crystal	case	functional	remark	result
AlMe2(OiPr) adsorbed on bare RuAl(110)	1.00 intact molecules per nm²	vdW-DF2	the same calculation in r2SCAN+rVV10 missed its lab check; counts from the monomer, though the vapour can be largely dimers; at best metastable, as a reacted form is lower in r2SCAN+rVV10	E_slab+ads − E_slab − E_ads,free -1.42 eV
EtI adsorbed on amorphous Al2O3 with 7.2 OH per nm²	0.90 intact molecules per nm²	HSE06-D3//r2SCAN+rVV10	not checked against measurements; one small patch, and a learned potential made the glass; the surface is metastable, as it has a lower form	E_slab+ads − E_slab − E_ads,free -0.77 eV
Ti(NMe2)4 adsorbed on bare MgO(100)	0.71 intact molecules per nm²	r2SCAN+rVV10	not checked against measurements	E_slab+ads − E_slab − E_ads,free -1.24 eV
SiCl2(CH3)2 adsorbed on the Ni (111) facet	-	rev-vdW-DF2	this method missed its lab check	chemisorption or physisorption energy (negative if bound) -0.54 eV; formation energy relative to CH4(g), SiH4(g), HCl(g) and H2(g) -1.97 eV